When the reaction GeH4 → GeH3* + H* (opening one of the surface's Si-Si bonds) on H/Si(100)-(2×1) at one H per dimer atom (lateral cell area 1.18 nm², under 10 Pa of gas) is calculated with transition-state theory on r²SCAN+rVV10 (remark: this method missed its lab check on sticking probabilities), the Arrhenius activation energy of the reaction from the adsorbed state (250 °C) is 2.27 eV, the log10 of the prefactor of the reaction from the adsorbed state in s⁻¹ (250 °C) is 12.5, the log10 of the rate constant of the reaction from the adsorbed state in s⁻¹ (250 °C) is -9.4, the log10 of the reverse rate constant in s⁻¹ (250 °C) is -10.2 and the log10 of the reaction probability per collision (250 °C) is -22.7.

When an O atom (bonded to 3 Ga; 3.56 Å from the defect) at an O vacancy (charge 0; the missing O was bonded to 3 In and 1 Ga; nearest metals In at 1.7 Å, In at 2.0 Å, Ga at 2.2 Å, In at 2.7 Å and Ga at 3.3 Å) in amorphous indium gallium oxide with an atomic In:Ga ratio of 2:1 is calculated with HSE06 on r²SCAN geometries (remark: such values missed their lab check; a learned potential made the glass; includes a lasting rearrangement of the glass), the quadrupole coupling C_Q of ¹⁷O is 5.81 MHz.

We ran PBE0-D3(BJ)//ωB97X-D3(BJ) on the gas-phase ion-pair formation e⁻ + n-C4H10 → nBu⁺ (rearranged) + H⁻ + e⁻ (parent molecule: butane) (remark: not checked against measurements) and found that its thermochemical threshold energy at 0 K is 10.59 eV.

When wz-GaN:Sr,Ge with 16.7% Sr and 16.7% Ge as percentages of all cation sites (σ = 0, monodomain, single SQS configuration, Ga$_{32}$Sr$_8$Ge$_8$N$_{48}$) is calculated with GGA-PBEsol (remark: the same calculation in r2SCAN+rVV10 missed its lab check; linear only in small strains), the piezoelectric constant d31 is -1.5 pm/V and the piezoelectric constant d15 is -4.8 pm/V.

When the removal of one surface atom as RuCl3(g) on initially bare RuO2(110), after replacing 7.7 O per nm² by 2 Cl each (1.18 nm² cell) is calculated with r²SCAN+rVV10 (remark: not checked against measurements; a rebuilt layer, which a real surface needn't reach; an upper bound; its electronic state is in doubt), the removal energy (at the easiest site found, with any ligands taken from the surface) is 3.30 eV.

We ran HSE06 hybrid DFT on a P-for-Si substitution in zircon-type hafnium orthosilicate (charge 0, spin 1/2, about C2 symmetry, nucleus: O with 1 P at 1.60 Å and 2 Hf at 2.22 to 2.30 Å, 1.6 Å from the atom with the most spin, mean of 2 alike) (remark: this charge is never the stable one) and found that its isotropic ¹⁷O hyperfine coupling a is -18.7 MHz, its axial ¹⁷O hyperfine coupling b (A∥ = a + 2b) is -4.18 MHz, its quadrupole coupling eQVzz/h of ¹⁷O is -5.95 MHz, its field-gradient asymmetry η is 0.41, its net spin on the atom (in its Voronoi cell) is 0.025 electrons and its net s spin on the atom (in its PAW sphere) is 0.002 electrons.

When a free pair of neutral carbon and neon atoms (pair potential normalized to the Coulomb repulsion of the bare nuclei, lowest electronic state obtained) is calculated with scalar-relativistic r²SCAN (remark: not checked against measurements), the screening function (1.3 Å apart) is 0.00490, the screening function (1.4 Å apart) is 0.00362, the screening function (1.5 Å apart) is 0.00265, the screening function (1.6 Å apart) is 0.00191, the screening function (1.8 Å apart) is 0.000926 and the screening function (2 Å apart) is 0.000391.

We ran r2SCAN meta-GGA on an Mg atom inserted into amorphous InGaZnO$_4$ (charge state +2, ground-state site in each structural model, averaged over models) (remark: a learned potential made the glass) and found that its Bader charge of Mg is 1.75 e and its net spin moment is 0 μB.

When the gas-phase ion-pair formation e⁻ + Rh(MeCp)(cod) → Rh(cod)⁺ + MeCp⁻ + e⁻ (cod: 1,5-cyclooctadiene) is calculated with PBE0-D3(BJ)//ωB97X-D3(BJ) (remark: not checked against measurements), the thermochemical threshold energy at 0 K is 8.20 eV.

We ran r2SCAN meta-GGA on H_i near the HfO$_2$/SiO$_2$/Si$_{0.75}$Ge$_{0.25}$(001) interface (Si$_{0.75}$Ge$_{0.25}$ strained to Si) (0.7 Å into the amorphous SiO2 from interface 4, the lower (001) face of Si0.75Ge0.25 against SiO2, bonded to 1 O at charge +1, bonded to 1 Si at charge -1, Fermi level at the VBM of Si0.75Ge0.25, against H2 molecules) (remark: one site in one model; the defect moves or rebonds away from this site; not checked against measurements) and found that its formation energy (charge 0) is 1.29 eV.

When the reaction C4H9S* + H* → BuSH at a full inhibitor layer of butanethiol (bound by BuSH + OH* → C4H9S* + H2O; 2.7 per nm²) on a-TiO$_2$ (4.1 OH/nm²) (1.46 nm² supercell) is calculated with rev-vdW-DF2//r²SCAN+rVV10 (remark: r2SCAN+rVV10 missed its lab check on layers' densities and losses; a higher saddle may lie on the way; one patch of a glass that a learned potential made; the reference surface relaxed to a lower form), the activation barrier is 0.78 eV.

When the CHCCH/W(110) adsorption system is calculated with rev-vdW-DF2, the shortest bond from adsorbate C to surface W is 2.14 Å, the C-H bond length within the adsorbate is 1.10 Å and the longest C-C bond length within the adsorbate is 1.48 Å.